## BaMg2LaCu (space group P4/mmm, no. 123)
SevenNet-l3i5 (machine-learned potential) results
formation enthalpy: 0.1 eV atom⁻¹

## Pb3HgS4 (space group P1, no. 1)
MS-PBEl results
remark: doubtful: it includes the strain energy of another functional's geometry
formation enthalpy: -0.3 eV atom⁻¹